First-principles data

[HISS] tetragonal MgAt2 (space group I-42d): C13 = 5.33 GPa, C33 = 10.11 GPa, C44 = 6.09 GPa, ν (Hill average) = 0.226, longitudinal wave speed cL in a polycrystal = 1.314 km/s, transverse elastic wave velocity in the polycrystal = 0.782 km/s
[HSE06] WC-type VC: C13 = 148.6 GPa, C33 = 802.8 GPa, C44 = 137.5 GPa, maximum site-projected spin moment = 0.767 μB, ν (Hill average) = 0.254, longitudinal wave speed cL in a polycrystal = 9.736 km/s [measured: VC (cubic, Fm-3m): Poisson's ratio = 0.22]
[r2SCAN] In2Al2PSb3 (space group P-4m2): C13 = 39.91 GPa, C33 = 81.42 GPa, C44 = 38.20 GPa, ν (Hill average) = 0.265, empirically estimated Vickers hardness = 4.516 GPa, longitudinal wave speed cL in a polycrystal = 4.447 km/s
[PBEsol] trigonal Pb2BaTe3 (space group P-3m1): C13 = 32.64 GPa, C33 = 58.75 GPa, C44 = 37.02 GPa, ν (Hill average) = 0.268, longitudinal wave speed cL in a polycrystal = 3.110 km/s, transverse elastic wave velocity in the polycrystal = 1.750 km/s
[LDA] ScMnGe (space group P4/nmm): C13 = 83.59 GPa, C33 = 225.1 GPa, C44 = 64.33 GPa, maximum site-projected spin moment = 1.915 μB, magneto-crystalline anisotropy energy per atom (positive values indicate an easy axis) = 0.131 meV per atom, MAE density (easy axis if positive) = 1.361 MJ/m³
[r2SCAN] Ga2Al4Sb3As3 (space group P3m1): C13 = 28.31 GPa, C33 = 139.5 GPa, C44 = 30.43 GPa, ν (Hill average) = 0.252, empirically estimated Vickers hardness = 5.695 GPa, longitudinal wave speed cL in a polycrystal = 5.043 km/s
[PBEsol] tetragonal ZnMnSrP (space group P4/nmm): C13 = 34.34 GPa, C33 = 96.29 GPa, C44 = 8.84 GPa, maximum site-projected spin moment = 1.444 μB, ν (Hill average) = 0.348, longitudinal wave speed cL in a polycrystal = 4.238 km/s
[PBEsol] MnCo2Pd9 (space group P4/mmm), on the lattice of MnCo2Ni9: C13 = 583.5 GPa, C33 = 795.4 GPa, C44 = 304.1 GPa, maximum site-projected spin moment = 3.100 μB, ν (Hill average) = 0.361, longitudinal wave speed cL in a polycrystal = 7.952 km/s
[r2SCAN] TiSe (space group P-6m2): C13 = 79.36 GPa, C33 = 284.4 GPa, C44 = 121.8 GPa, ν (Hill average) = 0.215, longitudinal wave speed cL in a polycrystal = 6.244 km/s, transverse elastic wave velocity in the polycrystal = 3.763 km/s
[LDA] tetragonal Cu2Ag2Co (space group I4/mmm): C13 = 160.3 GPa, C33 = 180.8 GPa, C44 = 80.31 GPa, maximum site-projected spin moment = 1.367 μB, magneto-crystalline anisotropy energy per atom (positive values indicate an easy axis) = 0.050 meV per atom, MAE density (easy axis if positive) = 0.623 MJ/m³
[r2SCAN] rhombohedral InLa2Te (space group R-3m): C13 = 41.96 GPa, C33 = 77.10 GPa, C44 = 42.03 GPa, ν (Hill average) = 0.310, longitudinal wave speed cL in a polycrystal = 3.549 km/s, transverse elastic wave velocity in the polycrystal = 1.864 km/s
[WC] tetragonal ZnLiCsTe2 (space group I-4m2): C13 = 14.15 GPa, C33 = 32.73 GPa, C44 = 15.23 GPa, ν (Hill average) = 0.233, longitudinal wave speed cL in a polycrystal = 2.908 km/s, transverse elastic wave velocity in the polycrystal = 1.715 km/s
[PBEsol] hexagonal AsSeF (space group P63mc): C13 = 11.67 GPa, C33 = 17.61 GPa, C44 = 5.18 GPa, ν (Hill average) = 0.259
[HSE06] BaSrPb (space group P4/nmm): C13 = 15.98 GPa, C33 = 42.33 GPa, C44 = 10.40 GPa, ν (Hill average) = 0.255, longitudinal wave speed cL in a polycrystal = 2.680 km/s, transverse elastic wave velocity in the polycrystal = 1.538 km/s
[r2SCAN] trigonal HgCdBeTe3 (space group P3m1): C13 = 30.06 GPa, C33 = 88.59 GPa, C44 = 15.69 GPa, ν (Hill average) = 0.330, longitudinal wave speed cL in a polycrystal = 3.264 km/s, transverse elastic wave velocity in the polycrystal = 1.643 km/s
[r2SCAN] rhombohedral ordered Ba0.5Sr0.5In (space group R3m): C13 = 12.89 GPa, C33 = 17.22 GPa, C44 = 18.06 GPa, ν (Hill average) = 0.231, longitudinal wave speed cL in a polycrystal = 2.701 km/s, transverse elastic wave velocity in the polycrystal = 1.597 km/s
[r2SCAN] tetragonal SnNi3 (space group I4/mmm): C13 = 163.8 GPa, C33 = 235.2 GPa, C44 = 95.58 GPa, ν (Hill average) = 0.335, longitudinal wave speed cL in a polycrystal = 5.341 km/s, transverse elastic wave velocity in the polycrystal = 2.661 km/s
[LDA] tetragonal PtCo2Fe9 (space group P4/mmm): C13 = 204.1 GPa, C33 = 306.1 GPa, C44 = 143.8 GPa, maximum site-projected spin moment = 2.541 μB, magneto-crystalline anisotropy energy per atom (positive values indicate an easy axis) = 0.122 meV per atom, MAE density (easy axis if positive) = 1.761 MJ/m³
[r2SCAN] tetragonal MgYAsO (space group P4/nmm): C13 = 40.47 GPa, C33 = 116.3 GPa, C44 = 14.33 GPa, ν (Hill average) = 0.311, longitudinal wave speed cL in a polycrystal = 5.080 km/s, transverse elastic wave velocity in the polycrystal = 2.658 km/s
[r2SCAN] tetragonal Ca3GeSe4 (space group P4/mmm): C13 = 18.42 GPa, C33 = 121.2 GPa, C44 = 25.70 GPa, ν (Hill average) = 0.228, longitudinal wave speed cL in a polycrystal = 4.938 km/s, transverse elastic wave velocity in the polycrystal = 2.930 km/s
[PBEsol] Mn2Ti3GaS8 (space group R-3m), on the lattice of Mn2Cr3GaS8: C13 = 69.44 GPa, C33 = 154.4 GPa, C44 = 23.07 GPa, maximum site-projected spin moment = 3.695 μB, ν (Hill average) = 0.360, longitudinal wave speed cL in a polycrystal = 5.757 km/s
[BEEF-vdW] trigonal SnPbMgS3 (space group P3m1): C13 = 40.31 GPa, C33 = 96.74 GPa, C44 = 38.27 GPa, ν (Hill average) = 0.278, longitudinal wave speed cL in a polycrystal = 4.310 km/s, transverse elastic wave velocity in the polycrystal = 2.391 km/s
[PBEsol] trigonal Ga2Au2Co (space group P3m1): C13 = 112.7 GPa, C33 = 194.0 GPa, C44 = 27.83 GPa, maximum site-projected spin moment = 0.728 μB, ν (Hill average) = 0.407, longitudinal wave speed cL in a polycrystal = 3.726 km/s
[PBEsol] tetragonal Al2PtRu2IrMn2 (space group P-4m2): C13 = 189.2 GPa, C33 = 329.1 GPa, C44 = 153.0 GPa, maximum site-projected spin moment = 3.164 μB, ν (Hill average) = 0.295, longitudinal wave speed cL in a polycrystal = 5.728 km/s